Simulation summary

r2SCAN predicts that LiGeTe2 [No. 2] has a calculated minimum vertical gap between the valence and conduction bands of 0.83 eV.